Simulation summary

| crystal | case | theory | remark | thermodynamically stable charge state across the entire band gap of Si [e] |
|---|---|---|---|---|
| interstitial O near the interface of SiO2 on Si(001) under 1.5% biaxial compression | 0.1 Å into the Si from interface 1, bonded to 2 Si at charge 0, bonded to 2 Si at charge -2 | TASK | one site in one model; shallow levels aren't counted | 0.00 |
| O vacancy near the interface of La-doped HfO2/SiO2 on Si(001) | 0.2 Å into the amorphous HfO2 from interface 2, the first interface of SiO2 with HfO2 | HISS | one site in one model; shallow levels aren't counted; includes a wider rearrangement of the stack; a lower structure may be missing | 2 |